{"compound": "monoclinic HfO2", "space_group": "P21/c, monoclinic", "system": "interstitial Ta (Ta_i), charge +2, spin 1/2, about C1 symmetry, nucleus: O with 1 Ta at 2.10 Å and 3 Hf at 2.13 to 2.21 Å, 2.1 Å from the atom with the most spin", "method": "HSE06", "principal ¹⁷O hyperfine value (smallest in size) [MHz]": 2.74, "principal ¹⁷O hyperfine value (middle in size) [MHz]": 6.48, "principal ¹⁷O hyperfine value (largest in size) [MHz]": -11.7, "core-polarization part of the isotropic ¹⁷O hyperfine coupling [MHz]": 2.14}